Crystal  Symmetry  Case  Theory  Remark  Result
transition state of the gas-phase reaction HfCpCl3 + Si(OH)(OSiH3)3 → Hf(OSi(OSiH3)3)Cl3 + CpH  -  singlet path; second reactant: a molecular model of a lone silanol; surface modeled: silica  ωB97X-D3(BJ)  another of the model's groups binds in the highest saddle, which may lie too low  length of the breaking Hf–C bond 2.51 Å; Mayer bond order for the Hf-C bond being cleaved 0.76; length of the breaking H–O bond 1.24 Å; Mayer bond order for the H-O bond being cleaved 0.36; incipient Hf–O bond distance 2.08 Å; MBO of the forming Hf–O bond 0.66
TS for the homogeneous vapor-phase exchange of ligands that converts MoF6 and Al(CH3)3 into Mo(CH3)F5 and Al(CH3)2F  -  on the S = 0 spin surface  ωB97X-D3(BJ)  -  magnitude of the imaginary wavenumber 111 1/cm; Hirshfeld fragment charge (first reactant) 0.20 e
gas-phase dissociative ionization e⁻ + Ta(NtBu)Cl3 → TaCl3⁺ + NtBu + 2 e⁻  -  -  PBE0-D3(BJ)//ωB97X-D3(BJ)  not checked against measurements  thermochemical onset at 0 K 13.69 eV
gaseous dichlorodimethylsilane (SiMe2Cl2)  -  Si atom (bonded to 2 C and 2 Cl), one molecule in free space  r2SCAN on r2SCAN+rVV10 geometries  -  Si Bader charge (ground state) 2.83 e; final-state Bader charge of Si, including the core-hole charge 2.00 e
NH2/NH-terminated amorphous Si3N4 (4.3 NH2/nm², 4.3 NH/nm²)  -  reaction [C5H9O2]* + HfCl4 → Cl* + [C5H9O2]HfCl3 at a full inhibitor layer of pivalic acid (bound by tBuCOOH + NH2* → C5H9O2* + NH3; 3.4 per nm²), less one molecule per cell,, 1.16 nm² surface unit cell  optB88-vdW//r2SCAN+rVV10  not checked against measurements; its edge-sharing tetrahedra may be unusually reactive; one patch of a glass that a learned potential made; the slab has a lower form  reaction energy before product desorption, relative to the separated reactants -0.54 eV; reaction energy to the fully separated products, referenced to the separated reactants 0.26 eV
amorphous multicomponent oxide with In, Ga and Zn cations in a mole ratio of 1:3:2  -  O atom (neighbours Ga at 1.88 Å (which has 4 O), Ga at 2.02 Å (5 O), In at 2.17 Å (6 O)), undefected host, quenched structure no. 3, broadening width 1 eV, energies corrected to reproduce the experimental peak in ZnO  LAK with a full core hole on r2SCAN geometries  such values missed their lab check; a learned potential made the glass  oxygen K-edge photoabsorption onset (defined by σ reaching 0.25 Mb) 531.62 eV; O K-edge absorption centroid position in the 528–548 eV window 538.69 eV; O K-edge XANES peak energy (peak 1 of 2) 533.1 eV; energy of the 2nd of 2 peaks in the O K-edge XANES 541.7 eV
cubic CHf  Fm-3m  Cu in solid solution, Δμi ≤ 0 and vacancy E_f ≥ 0 as the only bounds on the rich limits, no limits from other compounds  RPBE on r2SCAN geometries  the same calculation in r2SCAN missed its lab check  equilibrium activation energy Q for diffusion via C vacancies in the Hf-rich limit, measured from its lowest-energy site 3.08 eV; equilibrium activation energy Q for diffusion via C vacancies in the C-rich limit, measured from its lowest-energy site 4.20 eV
Ruddlesden-Popper Sr3Zr2O7  -  (001) film at 0% biaxial strain, space group Cmc21, the ideal Ruddlesden-Popper cell's axes a ≤ b, single domain at 0 K and fixed strain  r2SCAN+rVV10 with PBEsol's Born charges and ε∞  not checked against measurements  lowest principal static dielectric constant 18.2; second-largest eigenvalue of the total (electronic + ionic) dielectric tensor 26.9; largest principal static dielectric constant 34.9
dissociative electron ionisation of an isolated LaOCl molecule into LaCl⁺, atomic oxygen and 2 outgoing electrons  -  -  r2SCAN-D4//ωB97X-D3(BJ)  not checked against measurements  thermochemical onset at 0 K 13.35 eV
amorphous Al2O3 with 7.2 OH per nm²  -  reaction Mo(CO)6 → Mo(CO)5* + CO at a full inhibitor layer of 1-octanethiol (bound by OctSH + OH* → C8H17S* + H2O; 4.5 per nm²), less one molecule per cell,, 1.11 nm² cell, gas at 10 Pa  transition-state theory on HSE06-D3(BJ)//r2SCAN+rVV10  not checked against measurements; from a constrained structure, not a true saddle; one patch of a glass that a learned potential made; the slab has a lower form; with estimated vibrations  log10[k(250 °C)/s⁻¹] for the adsorbed precursor state reacting -32.8
La-doped ZnO (P63mc, 2.78% of Zn sites substituted, 1.2×10²¹ cm⁻³)  -  without spin-orbit coupling, periodic arrangement of neutral dopant atoms, undoped bulk r2SCAN cell dimensions  HSE06 on r2SCAN geometries  this method missed its lab check  Fermi level position with respect to the valence band edge (EF − Ev) 3.634 eV; energy upshift ΔE of the fundamental absorption edge 1.265 eV; optical effective mass of the conduction electrons 0.440 m_0; unscreened free-carrier plasma energy 1.92 eV
In_Ge point defect in unsupported puckered 2D GeS  -  -  rev-vdW-DF2  a lower bound, as the guest's own compounds aren't counted; not checked against measurements  neutral defect formation energy under Ge-rich conditions, with μ_In referenced to solid In 0.31 eV; neutral defect formation energy under S-rich conditions, with μ_In referenced to solid In -0.15 eV
Si(100)-p(2×2) (clean, buckled dimers)  -  reacted AlHMe2 (split into CH4Al (on Si) and CH3 (on Si)), adsorbate coverage of 0.85 per nm²  r2SCAN on r2SCAN+rVV10 geometries  other products may be lower  adsorbate-induced VL shift vs. the surface before adsorption -0.55 eV
cubic Ir  Fm-3m  ruthenium replacing iridium at the intrinsic stacking fault on the (111) plane  DFT (r2SCAN)  not checked against measurements  segregation energy at the site closest to the fault plane (negative = bound) -0.080 eV
amorphous In-Ga-Zn oxide (In:Ga:Zn = 1:1:2)  -  In atom (bonded to 5 O; to 6 O without the defect; 2.22 Å from the defect) at an O vacancy (charge +2; the missing O was bonded to 2 In and 1 Ga; nearest metals In at 2.2 Å, Ga at 2.5 Å, In at 2.5 Å, Zn at 3.4 Å and In at 3.9 Å)  DFT (r2SCAN)  such values missed their lab check, which had only other elements; a learned potential made the glass; includes a lasting rearrangement of the glass  QCC C_Q for In-115 189 MHz; electric-field-gradient (EFG) asymmetry η 0.29
rutile-type TiO2  -  (111) film strained 25% of the way to the lattice of SnO2, space group C2, the ideal rutile cell's axes a ≤ b  PBEsol on r2SCAN+rVV10 geometries  not checked against measurements; its symmetry isn't settled  site-averaged aa component of the Ti Born effective charge tensor 6.10 e; mean Born effective charge Z*bb of Ti 6.10 e; Born effective charge along c averaged over all Ti ions 7.62 e; site-averaged aa component of the O Born effective charge tensor -3.05 e; mean Born effective charge Z*bb of O -3.05 e; Born effective charge along c averaged over all O ions -3.81 e
a-Si:H with 10 at.% H (H12Si108 model)  -  one CH4 molecule, site of lowest insertion energy in one supercell, nearest atom of the unperturbed glass 2.51 Å from its center, tightest contact H–H 2.25 Å  rev-vdW-DF2 on r2SCAN+rVV10 geometries  not checked against measurements; a learned potential made the glass  solution energy E_sol (gas-phase reference, negative = bound) -0.17 eV
amorphous Ta2O5 with 4.7 OH per nm²  -  reaction O-H* + Ru(tmm)(CO)3 → O-Ru(CO)3(tmm·H)* (Ru(tmm)(CO)3 = tricarbonyl(trimethylenemethane)ruthenium) at a full inhibitor layer of acetylacetone (enol) (bound by Hacac + OH* → C5H7O2* + H2O; 3.1 per nm²), less one molecule per cell,, 1.27 nm² cell, gas at 10 Pa  transition-state theory on r2SCAN+rVV10  not checked against measurements; one patch of a glass that a learned potential made; the product can fall back, so it assumes a further step that takes 1 s; the slab has a lower form; with estimated vibrations  log10 of net reaction events per site per second at 150 °C, disregarding competing reactions -8.1; log10 of net reaction events per site per second at 250 °C, disregarding competing reactions -9.2; log10 of net reaction events per site per second at 350 °C, disregarding competing reactions -10.0
amorphous In-Zn mixed oxide with a molar In-to-Zn ratio of 1:5  -  Zn atom (bonded to 4 O; 3.61 Å from the defect) at interstitial H (charge -1; as a hydroxyl; nearest metals Zn at 2.3 Å, Zn at 2.4 Å, Zn at 2.4 Å, Zn at 2.5 Å and In at 2.8 Å)  DFT (r2SCAN)  such values missed their lab check; a learned potential made the glass; it may ionize in a larger cell; metals trap two of the electrons, and in HSE06 such forms are almost never as stable as charge +1  ⁶⁷Zn quadrupolar coupling constant C_Q 25.4 MHz; electric-field-gradient (EFG) asymmetry η 0.88
substitutional F at the O site in a-InGaZnO with In:Ga:Zn = 10:1:1  -  O site originally coordinated by Zn (1.97 Å), two In (2.13 and 2.21 Å) and Ga (2.15 Å)  hybrid DFT (HSE06)  a learned potential made the glass; not checked against measurements; one site in one model  reaction energy Er for occupying the vacant O site from ½F2 (charge state going from +2 to +1, electron chemical potential at the CBM, negative if downhill) -4.02 eV
adsorbed CH3O on the Al-terminated (001) surface of θ-CuAl2  -  1.46 nm² surface supercell  rev-vdW-DF2  the surface itself rearranges  surface work function at 5.5 adsorbates/nm² 2.52 eV; layer-averaged Bader charge of the adsorbates at a surface density of 5.5 nm⁻² -0.96 e; surface work function at 8.2 adsorbates/nm² 1.90 eV
Si-substituted Al3Ta(110) (Al-terminated, one Al → Si, site depth 4.0 Å)  -  -  r2SCAN+rVV10 on rescaled rev-vdW-DF2 geometries  the same calculation in rev-vdW-DF2 missed its lab check on pure metals  energy to replace one aluminum atom with silicon using the elemental solids as reservoirs 0.17 eV
wet-etch reaction in which aqueous F⁻ breaks the Si-Si bond of silicon modeled as a SiH(OH)2-SiH3 cluster  -  with 3 extra explicit water molecules and 1 M etchant, via an associative route other than the lowest route identified  ωB97M-V/C-PCM//B3LYP-D4  this method missed its lab check  Gibbs energy of activation at 25 °C taken as the largest increase from the reactants or any preceding minimum 31.8 kJ/mol
H-covered Si0.5Ge0.5(100)-(2×1) in which both atoms of every dimer carry one H each  -  reaction Ge-H* + SiH4 → Ge-SiH3* + H2, 10 Pa gas pressure, 1.22 nm² cell  transition-state theory on r2SCAN+rVV10  not checked against measurements; one random arrangement of the alloy  log10 of the pre-exponential of the product desorption step in s⁻¹ at 250 °C 12.0; log10 k_des (k_des in s⁻¹) for the gaseous product at 250 °C 12.7
first transition state in the aqueous oxidation of the Si-Si bond of SiH2(SiH3)-SiH3 (a cluster model of silicon) by H2O2  -  3 further explicit waters, etchant at 1 mol/L, multistep oxidation; at this point: Si-O forms and 2 H transfers  ωB97M-V/SMD//B3LYP-D4  -  WBI(Si–Si_leaving) 0.97; partial charge on the central Si from IAO population analysis 0.16 e; intrinsic atomic orbital (IAO) charge of the departing silicon 0.51 e
dissociation of adsorbed CH3CCHCCH2 into adsorbed CH2CCHCCH2 and H on the Ni/Si-terminated NiSi(111) surface  -  -  rev-vdW-DF2  this method missed its lab check  forward activation barrier from the adsorbed reactant 1.06 eV
the aqueous cleavage of the Ge-Sn bond of GeH3-SnH3 (a cluster model of GeSn) by OH⁻  -  3 further explicit waters, etchant at 1 mol/L, direct path with no adduct  PBE0-D3(BJ)/SMD//B3LYP-D4  this method missed its lab check  Gibbs energy of activation at 25 °C taken as the largest increase from the reactants or any preceding minimum 102.6 kJ/mol; log10 of the per-bond transition state theory rate in s⁻¹ at 25 °C in 1 M etchant -5.2
Ag_2/c-TaN(100) (clean surface, distorted cubic substrate)  -  lowest-energy structure found, unreacted with the surface  DFT (PBEsol)  the same calculation in r2SCAN+rVV10 missed its lab check; a soft, vacancy-free slab, unlike the real crystal  Eb/n relative to isolated adatoms (positive = attractive) 0.20 eV; detachment energy of one atom to an isolated adatom 0.40 eV; ΔE per atom relative to bulk metal 0.96 eV; E_bind per atom, free-atom reference (positive = stable) 2.13 eV
amorphous In-Ga mixed oxide with a molar In-to-Ga ratio of 1:5  -  O atom (of a hydroxyl; neighbours Ga at 1.97 Å (which has 6 O), In at 2.21 Å (5 O), In at 2.63 Å (5 O); H at 0.992 Å; 0.99 Å from the defect) at interstitial H (charge -1; as a hydroxyl; nearest metals Ga at 2.4 Å, Ga at 2.4 Å, In at 2.5 Å, In at 2.6 Å and Ga at 3.0 Å)  LAK ΔSCF on r2SCAN geometries  a learned potential made the glass; metals trap two of the electrons, and in HSE06 such forms are almost never as stable as charge +1; without the cell's charged background, about 0.2 eV higher per unit of positive charge  O 1s XPS binding energy shift vs. the mean over O atoms in the defect-free film 0.30 eV
4H-CSi  -  (V_C + O_C) complex, 4H polytype, charge +2, on the C site with 4 Si at 1.89 Å and the C site with 4 Si at 1.88 to 1.90 Å, atom: O with 3 Si at 1.83 to 1.86 Å, part of the defect  DFT (r2SCAN)  the vacancy's electrons may be shared out unevenly  net Bader charge on O in the ground state -1.67 e
α-cristobalite SiO2(101) with 4.9 Q3 silanols (single Si-OH) per nm²  -  reaction O-H* + SiH2(NEt2)2 → O-SiH2(NEt2)* + HNEt2 (first ligand exchange), surface cell area 1.63 nm²  r2SCAN+rVV10  -  Si-O bond length of the newly formed bond in the product 1.66 Å
cubic Bi3Sr4  I-43d  after r2SCAN structural relaxation  PBEsol + Boltzmann transport with a constant relaxation time  the same calculation in r2SCAN missed its lab check on Hall coefficients for a constant mean free path; without dispersion, so weakly bound layers or chains may lie too far apart  ordinary Hall coefficient R0 in the weak-field limit at 295 K (negative for electron-like carriers) 40.7 ×10⁻¹⁰ m³/C